Simulation summary

With GGA-PBEsol, we obtain for InAlP2 (space group P-4m2) a cell length a of 4.008 Å, a c lattice constant of 5.665 Å, a D_calc of 3.718 g/cm3, a mean NN distance of 2.420 Å, a shortest P–neighbor distance in the first coordination shell of 2.384 Å and a longest P bond length in the first coordination shell of 2.528 Å.